formula & space group & method & remark & m$_e$* [mₑ] \\
\hline
ordered In$_{0.5}$Ga$_{0.5}$N & #26 & DFT-PBE & - & 0.05 \\
CaPbHfTiO$_6$ & #6 & revPBE+U & doubtful & 1.02 \\
InGaAl2O6 & P1 & DFT-r2SCAN & - & 0.32 \\
1T-HfS$_2$ & - & DFT (LDA) & - & 0.52 \\